First-principles data

[r2SCAN+rVV10] CsAgZrS₃ (No. 63), (130)-oriented surface: γ_surf = 0.47 J/m²
[r²SCAN] Mn₈Si₂B₃ (No. 59): E_form = -0.32 eV/atom
[HSE] Mg₇Co₂O₉ (No. 225): E_form = -2.50 eV/atom
[r²SCAN] CsIr8Zn2Al4As2 (P4/mmm): modulus of elasticity in shear = 63 GPa, Young's modulus = 156 GPa
[r²SCAN] Co₂NiPt₃ (No. 65): ρ_calc = 15.88 g/cm3, energy relative to the most stable decomposition products = 1 meV/atom, atomisation energy per atom = 5.33 eV/atom, total density of states (TDOS) at EF = 0.75 per eV per atom
[r²SCAN] BaZnO₂ (No. 152), (011̄2)-oriented surface: r²SCAN adsorption energy of NH₃ = -0.74 eV
[HSE06+D3] Au₃IrSb₄P₈F₄₈ (No. 2): E_form = -2.27 eV/atom
[HSE] BaI₂ (No. 58): net magnetization = 0.00 Bohr magnetons per atom
[r²SCAN] ScNiAl (No. 74): atomic volume = 15.4 A^3/atom
[r2SCAN+rVV10] NbS (No. 109): E_form = -1.13 eV/atom
[RPBE] CaLaTl₂ (No. 225), (110)-oriented surface: ΔE_N (RPBE) = -0.16 eV
[PBEsol against the same mixture] MoRe₂B (No. 63), compare: mixture: formation energy with respect to competing phases (PBEsol) = -15 meV/atom